{"formula": "dissociative electron attachment to gas-phase NI3 giving NI2⁻ (a weakly bound complex of fragments) + I", "xc": "ωB97M-V//ωB97X-D3(BJ)", "remark": "not checked against measurements", "thermochemical onset at 0 K [eV]": -1.46}
{"formula": "the gas-phase dissociative electron attachment e⁻ + SnH → Sn⁻ + H", "xc": "CCSD(T)//ωB97X-D3(BJ)", "remark": "not checked against measurements", "thermochemical onset at 0 K [eV]": 1.28}
{"formula": "the gas-phase dissociative ionization e⁻ + W(NH2)2 → W(NH2) + NH2⁺ + 2 e⁻", "xc": "B2GP-PLYP-D3(BJ)//ωB97X-D3(BJ)", "remark": "not checked against measurements; a ground state's spin is unsure", "thermochemical onset at 0 K [eV]": 15.05}
{"formula": "the gas-phase dissociative electron attachment e⁻ + AlCl2(SMe) → AlCl(SMe)⁻ + Cl", "xc": "PBE0-D3(BJ)//ωB97X-D3(BJ)", "remark": "not checked against measurements", "thermochemical onset at 0 K [eV]": 2.89}